DFT results

Si(100)-p(2×2) + 5.1 Cl/nm², adsorbed on the bare buckled-dimer surface, reaction HCl(g) → Cl(surface) + 1/2 H2(g), cell area 1.18 nm² / r2SCAN+rVV10 (remark: this method missed its lab check on metals) / average ΔE of reaction over the coverage range from zero to the present coverage: -1.88 eV
O–Si bond cleavage in adsorbed SiO, leaving O* and Si*, on Al3Ta(110) with Al termination / RPBE//rev-vdW-DF2 / activation barrier relative to the adsorbed reactant: 0.08 eV / transition-state energy relative to the gas-phase reactant: -1.58 eV
the gas-phase dissociative ionization e⁻ + HfF2(NMe2)2 → HfF(NMe2)2⁺ + F + 2 e⁻ / PBE0-D3(BJ)//ωB97X-D3(BJ) (remark: not checked against measurements) / 0 K thermochemical threshold energy: 12.76 eV
polar orthorhombic hafnium(IV) oxide (Pca2_1, no. 29), V(O)-V(O), charge -1, spin 1/2, on the O site with 4 Hf at a mean 2.18 Å and the O site with 4 Hf at a mean 2.18 Å, about C1 symmetry, nucleus: Hf with 5 O at 2.10 to 2.23 Å, with the most spin / DD-PBE0 on HSE06 geometries (remark: this charge is never the stable one; the electron may be partly the host's own) / net spin within the atom's Voronoi cell: 0.269 electrons
bare amorphous InGaZnO4, surface Zn atom (bonded to 3 O, and to F of the adsorbate; 1.6 Å below the adsorbate-free surface's top heavy atom) beside intact adsorbed BF3, coverage 0.86 per nm² / r2SCAN+rVV10 (remark: one small patch, and a learned potential made the glass) / d_min(Zn–O): 1.89 Å / longest Zn-O bond distance: 2.02 Å / surface–adsorbate Zn–F bond length: 2.02 Å
amorphous oxide of In and Zn in the atomic ratio 1:5, Zn atom (bonded to 5 O; 3.51 Å from the defect) at interstitial H (charge +1; as a hydroxyl; nearest metals Zn at 2.4 Å, Zn at 2.5 Å, Zn at 2.5 Å, Zn at 2.6 Å and Zn at 2.7 Å) / r2SCAN (remark: such values missed their lab check; a learned potential made the glass; includes a lasting rearrangement of the glass; the sign means little, as η is near 1) / ⁶⁷Zn quadrupole coupling constant (C_Q): -8.7 MHz / EFG asymmetry parameter η: 0.96
bare Mo(110), HfCl4 adsorbed on a full inhibitor layer of aniline (bound by aniline → C6H6N* + ½ H2; 2.6 per nm²), 1.54 nm² cell / transition-state theory on rev-vdW-DF2//r2SCAN+rVV10 (remark: not checked against measurements; with estimated vibrations) / Ea(molecular desorption, 250 °C) in the Arrhenius rate law: 0.42 eV / base-10 logarithm of the rate constant for desorption of the intact molecule in s⁻¹ at 150 °C: 12.0 / base-10 logarithm of the rate constant for desorption of the intact molecule in s⁻¹ at 250 °C: 13.0
zinc-blende SiGe (F-43m), vacancy of Si next to interstitial H, an ordered alloy, charge -3, atom: Ge with 1 H at 1.54 Å and 3 Si at 2.38 to 2.39 Å, 1.5 Å from the defect / r2SCAN ΔSCF (remark: such values missed their lab check; one k-point can split like atoms by about 0.3 eV) / Ge 2p core-level binding energy shift from the defect-free crystal: -0.80 eV / initial-state Ge 2p binding-energy shift with respect to the pristine crystal: -0.86 eV / screening contribution to the Ge 2p binding-energy shift with respect to the pristine crystal: 0.06 eV
Si(CH3)(OH)2–OSiH3 + H2SO4 (aqueous Si–O cleavage, low-k organosilicate cluster model), associative reaction path, 1 M etchant as a preformed complex, 3 added explicit waters / PBE0-D3(BJ)/SMD//B3LYP-D4 (remark: this method missed its lab check; the change with temperature is unreliable) / log10 of the pseudo-first-order Eyring rate constant per bond in s⁻¹ at 80 °C and 1 mol/L preassociated etchant: -0.8 / log10 of the pseudo-first-order Eyring rate constant per bond in s⁻¹ at 160 °C and 1 mol/L preassociated etchant: 0.0
Σ37 (610)[001] symmetric tilt grain boundary in rock-salt TiN / r2SCAN + Landauer transport (remark: this method missed its lab check on pure metals' clean boundaries; may not be converged) / AR: 1.63 fΩ m² / electron reflection coefficient R (mean): 65.1 % / area-normalised Landauer conductance, G/A: 0.4008 ×10¹⁵ S/m²
fluorinated silicate glass (SiOF) containing 7 at.% F (Si36F8O68 cell), reaction Si-O + HCl → Si-Cl + H-O of one molecule with one Si-O bond, single typical site: bond length 1.6 Å, Si under attack with 3 O and 1 F neighbors, departing O with 2 Si neighbors and a bond angle of 136° / rev-vdW-DF2 on r2SCAN+rVV10 geometries (remark: not checked against measurements; the glass is a bond-switching model) / energy of the pre-reaction complex relative to the gas-phase molecule and the bare glass: 0.93 eV
α-AlF3(01-12) with one added AlF3 unit, reaction Al* + F* + Zn(C2H5)2(g) → Al(C2H5)* + ZnF(C2H5)(g) at the added Al atom (originally bonded to 5 F), 1.92 nm² cell / HSE06-D3(BJ)//r2SCAN+rVV10 (remark: not checked against measurements) / reaction energy of ligand uptake: 0.57 eV
methylated amorphous SiO2 (a model of SiOCH), with 2.8 Si-CH3 and 1.4 OH per nm², reaction O-H* + RuO4 → O-RuO3(OH)*, 1.45 nm² cell, gas at 10 Pa / transition-state theory on HSE06-D3(BJ)//r2SCAN+rVV10 (remark: r2SCAN+rVV10 missed its lab check on sticking probabilities; a lower, reacted state exists; its electronic state is in doubt; one patch of a glass that a learned potential made; the product can fall back, so it assumes a further step that takes 1 s; the slab may have a lower form; with estimated vibrations) / lg(r_net / s⁻¹) per site, competing pathways excluded, T = 150 °C: -22.1 / lg(r_net / s⁻¹) per site, competing pathways excluded, T = 250 °C: -20.4 / lg(r_net / s⁻¹) per site, competing pathways excluded, T = 350 °C: -19.1 / lg(r_net / s⁻¹) per site, competing pathways excluded, T = 450 °C: -18.3
GaP(110) clean surface, reaction Te (adatom) + P (top layer) → Te (top layer) + P (adatom) (an adatom's exchange into the top layer), surface supercell of 1.25 nm² / transition-state theory on RPBE//r2SCAN+rVV10 (remark: not checked against measurements; a lower path may exist) / log10(k/s⁻¹) at 400 °C: -0.2 / log10(k/s⁻¹) at 550 °C: 2.2 / log10(k/s⁻¹) at 700 °C: 3.9
gas-phase dissociative ionization e⁻ + Bi(NMe2)2 → Bi(NMe2) + NMe2⁺ + 2 e⁻ / PBE0-D3(BJ)//ωB97X-D3(BJ) (remark: not checked against measurements; a ground state's spin is unsure; the ion is taken intact, though it has a lower isomer) / 0 K thermochemical threshold energy: 10.06 eV
the gas-phase dissociative electron attachment e⁻ + AlMe(SiH3) → Al(SiH3)⁻ + CH3 / r2SCAN-D4//ωB97X-D3(BJ) (remark: not checked against measurements) / 0 K thermochemical threshold energy: 1.28 eV